Relaxed structures from a DFT study of C substituting for N at the (11-21) twin boundary in WC-type TaN

They can include metastable forms and reference structures, such as a clean host or a free molecule. Learned potentials proposed many of the starting structures, and made any amorphous part.

A slab (CN87Ta88), relaxed in r2SCAN with the first 20 atoms held:
176
Lattice="5.0862 6.4738 0 -5.0862 6.4738 0 0 0 41.15" pbc="T T F"
N 0.192 1.809 18.744
N -2.351 5.046 18.744
N 2.735 5.046 18.744
N 0.192 8.283 18.744
Ta -1.455 3.15 19.436
Ta -3.998 6.387 19.436
Ta 1.088 6.387 19.436
Ta -1.455 9.624 19.436
N 0.006 4.425 20.268
N -2.537 7.662 20.268
N 2.549 7.662 20.268
N 0.006 10.899 20.268
Ta 1.469 3.154 21.1
Ta -1.074 6.39 21.1
Ta 4.012 6.39 21.1
Ta 1.469 9.627 21.1
N -0.179 1.813 21.79
N -2.722 5.05 21.79
N 2.364 5.05 21.79
N -0.179 8.287 21.79
Ta -1.453 3.263 6.503
Ta -3.996 6.5 6.503
Ta 1.09 6.5 6.503
Ta -1.453 9.736 6.503
N 0.13 4.688 7.097
N -2.413 7.925 7.097
N 2.673 7.925 7.097
N 0.13 11.162 7.097
Ta 1.022 2.698 7.665
Ta -1.522 5.935 7.665
Ta 3.565 5.935 7.665
Ta 1.022 9.172 7.665
N 0.21 0.734 8.319
N -2.333 3.971 8.319
N 2.753 3.971 8.319
N 0.21 7.208 8.319
Ta -1.527 2.002 9.007
Ta -4.07 5.239 9.007
Ta 1.016 5.239 9.007
Ta -1.527 8.476 9.007
N 0.188 3.288 9.666
N -2.355 6.525 9.666
N 2.731 6.525 9.666
N 0.188 9.762 9.666
Ta 1.028 1.336 10.316
Ta -1.515 4.573 10.316
Ta 3.571 4.573 10.316
Ta 1.028 7.81 10.316
N 0.182 5.862 10.966
N -2.361 9.099 10.966
N 2.725 9.1 10.966
N 0.182 12.336 10.966
Ta 1.027 3.907 11.621
Ta -1.516 7.144 11.621
Ta 3.57 7.144 11.621
Ta 1.027 10.38 11.621
N 0.179 1.954 12.276
N -2.365 5.191 12.276
N 2.722 5.191 12.276
N 0.179 8.428 12.276
Ta -1.515 3.242 12.931
Ta -4.058 6.479 12.931
Ta 1.028 6.479 12.931
Ta -1.515 9.715 12.931
N 0.181 4.528 13.585
N -2.362 7.765 13.585
N 2.724 7.765 13.585
N 0.181 11.002 13.585
Ta 1.029 2.575 14.24
Ta -1.514 5.812 14.24
Ta 3.572 5.812 14.24
Ta 1.029 9.049 14.24
N 0.182 0.621 14.893
N -2.362 3.857 14.893
N 2.725 3.857 14.893
N 0.182 7.094 14.893
Ta 1.028 5.146 15.549
Ta -1.515 8.383 15.549
Ta 3.572 8.383 15.549
Ta 1.029 11.62 15.549
N 0.185 3.192 16.198
N -2.358 6.429 16.198
N 2.728 6.429 16.198
N 0.185 9.666 16.198
Ta -1.515 4.486 16.856
Ta -4.059 7.723 16.856
Ta 1.028 7.723 16.856
Ta -1.515 10.96 16.856
N 0.191 5.763 17.52
N -2.352 9 17.52
N 2.734 9 17.52
N 0.191 12.237 17.52
Ta 1.037 3.806 18.189
Ta -1.506 7.043 18.189
Ta 3.581 7.043 18.189
Ta 1.038 10.28 18.189
Ta -1.025 3.81 22.347
Ta -3.568 7.047 22.347
Ta 1.519 7.047 22.347
Ta -1.025 10.284 22.347
N -0.179 5.767 23.014
N -2.722 9.004 23.014
N 2.364 9.004 23.014
N -0.179 12.241 23.014
Ta 1.527 4.49 23.681
Ta -1.016 7.727 23.68
Ta 4.07 7.727 23.68
Ta 1.527 10.964 23.68
N -0.174 3.197 24.336
N -2.717 6.434 24.336
N 2.369 6.434 24.336
N -0.174 9.671 24.336
Ta -1.018 5.151 24.988
Ta -3.561 8.387 24.988
Ta 1.526 8.387 24.988
Ta -1.017 11.624 24.988
N -0.17 0.625 25.64
N -2.714 3.863 25.641
N 2.372 3.862 25.641
N -0.171 7.099 25.641
Ta -1.018 2.58 26.298
Ta -3.562 5.818 26.298
Ta 1.524 5.818 26.298
Ta -1.019 9.054 26.297
N -0.172 4.533 26.95
N -2.715 7.77 26.949
N 2.372 7.77 26.949
N -0.171 11.007 26.948
Ta 1.523 3.247 27.607
Ta -1.02 6.484 27.607
Ta 4.066 6.484 27.607
Ta 1.524 9.721 27.607
N -0.168 1.963 28.256
N -2.714 5.198 28.258
N 2.371 5.198 28.259
N -0.172 8.434 28.258
Ta -1.018 3.912 28.917
Ta 1.524 7.15 28.916
Ta -3.564 7.15 28.919
Ta -1.02 10.386 28.915
N -0.171 5.867 29.566
N -2.716 9.104 29.565
N 2.369 9.106 29.566
N -0.175 12.335 29.56
Ta -1.025 1.336 30.23
Ta -3.567 4.579 30.222
Ta 1.516 4.578 30.223
Ta -1.023 7.815 30.223
N -0.178 3.311 30.873
N -2.717 6.534 30.875
N 2.357 6.539 30.874
N -0.178 9.765 30.872
Ta 1.518 2.013 31.549
Ta -1.017 5.259 31.537
Ta 4.064 5.252 31.538
Ta 1.524 8.495 31.538
C -0.203 0.727 32.227
N -2.729 3.968 32.169
N 2.35 3.969 32.201
N -0.184 7.212 32.184
Ta -1.013 2.671 32.875
Ta -3.561 5.895 32.856
Ta 1.545 5.907 32.877
Ta -1.012 9.135 32.859
N -0.118 4.703 33.423
N -2.659 7.938 33.448
N 2.412 7.949 33.441
N -0.118 11.137 33.436
Ta 1.361 3.256 34.172
Ta -1.217 6.443 34.182
Ta 3.95 6.524 34.153
Ta 1.318 9.687 34.183
N 2.37 5.306 34.623
N -0.17 2.101 34.671
N -2.691 5.281 34.668
N -0.16 8.522 34.66

A slab (CN87Ta88), relaxed in r2SCAN with the first 20 atoms held:
176
Lattice="5.0862 6.4738 0 -5.0862 6.4738 0 0 0 41.15" pbc="T T F"
N 0.192 1.809 18.744
N -2.351 5.046 18.744
N 2.735 5.046 18.744
N 0.192 8.283 18.744
Ta -1.455 3.15 19.436
Ta -3.998 6.387 19.436
Ta 1.088 6.387 19.436
Ta -1.455 9.624 19.436
N 0.006 4.425 20.268
N -2.537 7.662 20.268
N 2.549 7.662 20.268
N 0.006 10.899 20.268
Ta 1.469 3.154 21.1
Ta -1.074 6.39 21.1
Ta 4.012 6.39 21.1
Ta 1.469 9.627 21.1
N -0.179 1.813 21.79
N -2.722 5.05 21.79
N 2.364 5.05 21.79
N -0.179 8.287 21.79
Ta -1.418 3.26 6.487
Ta -4.019 6.496 6.503
Ta 1.116 6.487 6.492
Ta -1.438 9.731 6.51
C 0.114 4.689 6.968
N -2.407 7.927 7.068
N 2.671 7.93 7.111
N 0.126 11.159 7.103
Ta 1.025 2.69 7.663
Ta -1.535 5.935 7.661
Ta 3.563 5.935 7.676
Ta 1.021 9.176 7.678
N 0.21 0.733 8.329
N -2.346 3.975 8.316
N 2.761 3.972 8.326
N 0.209 7.22 8.315
Ta -1.526 2.011 9.004
Ta -4.071 5.239 9.011
Ta 1.019 5.246 8.992
Ta -1.521 8.478 9.01
N 0.196 3.288 9.661
N -2.353 6.528 9.668
N 2.731 6.521 9.669
N 0.189 9.758 9.67
Ta 1.028 1.336 10.318
Ta -1.513 4.574 10.31
Ta 3.57 4.572 10.318
Ta 1.029 7.809 10.316
N 0.18 5.862 10.966
N -2.36 9.099 10.967
N 2.726 9.101 10.966
N 0.182 12.336 10.968
Ta 1.027 3.907 11.618
Ta -1.515 7.143 11.621
Ta 3.57 7.144 11.621
Ta 1.029 10.38 11.623
N 0.179 1.955 12.277
N -2.364 5.191 12.276
N 2.721 5.191 12.277
N 0.179 8.428 12.277
Ta -1.514 3.242 12.93
Ta -4.057 6.479 12.931
Ta 1.028 6.478 12.93
Ta -1.515 9.715 12.931
N 0.181 4.528 13.584
N -2.361 7.765 13.585
N 2.725 7.765 13.585
N 0.182 11.002 13.586
Ta 1.029 2.576 14.239
Ta -1.514 5.812 14.24
Ta 3.572 5.812 14.24
Ta 1.029 9.049 14.24
N 0.182 0.621 14.893
N -2.361 3.857 14.893
N 2.725 3.857 14.893
N 0.182 7.094 14.893
Ta 1.029 5.146 15.549
Ta -1.514 8.383 15.549
Ta 3.572 8.383 15.549
Ta 1.029 11.62 15.549
N 0.186 3.192 16.198
N -2.357 6.429 16.198
N 2.729 6.429 16.198
N 0.186 9.666 16.198
Ta -1.515 4.486 16.855
Ta -4.058 7.723 16.855
Ta 1.028 7.723 16.856
Ta -1.515 10.96 16.856
N 0.192 5.763 17.52
N -2.351 9 17.52
N 2.735 9 17.52
N 0.192 12.237 17.52
Ta 1.038 3.806 18.189
Ta -1.505 7.043 18.189
Ta 3.581 7.043 18.189
Ta 1.038 10.28 18.189
Ta -1.025 3.81 22.346
Ta -3.568 7.047 22.346
Ta 1.518 7.047 22.346
Ta -1.025 10.284 22.346
N -0.179 5.767 23.015
N -2.722 9.004 23.015
N 2.364 9.004 23.015
N -0.179 12.24 23.015
Ta 1.528 4.49 23.68
Ta -1.015 7.727 23.68
Ta 4.071 7.727 23.68
Ta 1.528 10.964 23.68
N -0.173 3.196 24.337
N -2.716 6.433 24.337
N 2.37 6.433 24.337
N -0.173 9.67 24.337
Ta -1.016 5.15 24.987
Ta -3.559 8.387 24.987
Ta 1.527 8.387 24.987
Ta -1.016 11.624 24.987
N -0.169 0.624 25.641
N -2.712 3.861 25.641
N 2.374 3.861 25.641
N -0.169 7.098 25.641
Ta -1.017 2.579 26.296
Ta -3.56 5.816 26.296
Ta 1.526 5.816 26.296
Ta -1.017 9.053 26.296
N -0.169 4.532 26.95
N -2.712 7.769 26.95
N 2.374 7.769 26.95
N -0.169 11.006 26.95
Ta 1.526 3.245 27.605
Ta -1.017 6.482 27.605
Ta 4.069 6.482 27.605
Ta 1.526 9.719 27.605
N -0.168 1.959 28.259
N -2.711 5.195 28.259
N 2.375 5.195 28.259
N -0.168 8.432 28.259
Ta -1.015 3.91 28.914
Ta -3.558 7.147 28.914
Ta 1.528 7.147 28.914
Ta -1.015 10.384 28.914
N -0.167 5.863 29.567
N -2.71 9.1 29.567
N 2.376 9.1 29.567
N -0.167 12.337 29.567
Ta -1.02 1.338 30.22
Ta -3.563 4.575 30.22
Ta 1.523 4.575 30.22
Ta -1.02 7.812 30.22
N -0.174 3.297 30.871
N -2.717 6.534 30.871
N 2.369 6.534 30.871
N -0.174 9.771 30.871
Ta 1.529 2.013 31.535
Ta -1.014 5.25 31.535
Ta 4.072 5.25 31.535
Ta 1.529 8.486 31.535
N -0.181 0.725 32.187
N -2.724 3.962 32.187
N 2.362 3.962 32.187
N -0.181 7.199 32.187
Ta -1.004 2.657 32.864
Ta -3.548 5.894 32.864
Ta 1.539 5.894 32.864
Ta -1.004 9.131 32.864
N -0.122 4.687 33.43
N -2.665 7.924 33.43
N 2.421 7.924 33.43
N -0.122 11.161 33.43
Ta 1.362 3.209 34.163
Ta -1.182 6.446 34.163
Ta 3.905 6.446 34.163
Ta 1.362 9.683 34.163
N -0.159 2.066 34.648
N -2.702 5.303 34.648
N 2.384 5.303 34.648
N -0.159 8.54 34.648
